Zr2Pd2AlSb (I-42d), (110) facet, 4.4 Å thick film | DFT (r2SCAN) | surface energy γ: 1.69 J/m2